Calculated properties

We ran r2SCAN meta-GGA on Fe₇Re₂ (space group No. 164) and found that its mean formation energy of a set of vacancies is 2.21 eV.

When LaCa₂GeN (110) (space group No. 123) is calculated with r2SCAN meta-GGA, the surface energy σ is 0.84 J/m2.

When cubic cadmium(II) sulfide (space group No. 216) is calculated with an optimally tuned hybrid (PBE-based), the tuned amount of Fock exchange in the short range is 29.7 % and the spread of the WF selected for tuning is 2.89 Å².

We ran HSE06 hybrid DFT on HfNiF₆ (space group No. 225) (remark: the magnetic order is undecided) and found that its net magnetic moment μ is 0.00 Bohr magnetons per atom.

We ran HISS on CrSb₇As₂₄Te₄₈ (space group No. 8) and found that its calculated electronic band gap at the HISS level is 0.71 eV.

When Ba₃La₂C₅O₁₅F₂ (space group No. 12) is calculated with r2SCAN meta-GGA, the density is 4.70 g/cm3, the energy above the convex hull of competing phases is -1 meV per atom and the cohesive energy is 6.25 eV atom⁻¹.

We ran r2SCAN+rVV10 on InBi₄Se₅S₂ (space group No. 12) and found that its bulk modulus K is 40 GPa.

When Cu₂RhZr (space group No. 139) is calculated with r2SCAN+rVV10, the density is 9.34 g/cm3, the energy above the convex hull of competing phases is 3 meV per atom, the cohesive energy is 5.46 eV atom⁻¹ and the electronic DOS g(EF) is 0.33 per eV per atom.